Calculated properties

B3LYP predicts that potassium triborate (P2₁/c, monoclinic) has a formation energy of -2.6 eV/atom. As measured, KB3O5 (phase not stated) has a formation enthalpy of -2.6679 eV/atom (polycrystal, 298 K, solution calorimetry).